When CaAu3Bi (space group Cmcm) is calculated with r2SCAN, the R(450 nm) is 55 %, the R(550 nm) is 59 %, the R(633 nm) is 60 % and the R(650 nm) is 61 %.

When platinum(IV) selenide (space group #63) is calculated with r2SCAN, the R(450 nm) is 60 %, the R(550 nm) is 61 %, the R(633 nm) is 63 % and the R(650 nm) is 63 %.

When As4Au4Ba3 (space group #12) is calculated with r2SCAN+rVV10, the R(450 nm) is 40 %, the R(550 nm) is 47 %, the R(633 nm) is 46 % and the R(650 nm) is 46 %.

When Au5PtSr6 (space group #65) is calculated with r2SCAN, the R(450 nm) is 36 %, the R(550 nm) is 37 %, the R(633 nm) is 30 % and the R(650 nm) is 33 %.

We ran r2SCAN on AuSc2Sn (space group #139) and found that its R(450 nm) is 45 %, its R(550 nm) is 38 %, its R(633 nm) is 36 % and its R(650 nm) is 37 %.

When Mg2AuGe (space group Pmmn) is calculated with r2SCAN, the R(450 nm) is 75 %, the R(550 nm) is 80 %, the R(633 nm) is 81 % and the R(650 nm) is 81 %.

We ran r2SCAN on Ga4Sc3Zn2 (space group #12) and found that its R(450 nm) is 47 %, its R(550 nm) is 49 %, its R(633 nm) is 50 % and its R(650 nm) is 51 %.

When AgAsCeO (space group #129) is calculated with r2SCAN, the R(450 nm) is 14 %, the R(550 nm) is 38 %, the R(633 nm) is 57 % and the R(650 nm) is 58 %.